Simulation summary

Task: estimate the PBEsol on HSE06 geometries result for Cl on C's site next to interstitial N in 4H-SiC (P63mc) (4H polytype, charge -1, spin 1/2, on the hexagonal site of C, about Cs symmetry, nucleus: Cl with 3 Si at 1.94 to 2.41 Å and 1 N at 2.16 Å, part of the defect, 1.94 Å from the atom with the most spin).
Answer: quadrupolar coupling constant C_Q of chlorine-35 -12.7 MHz and site spin magnetisation (Voronoi-cell integration) 0.016 electrons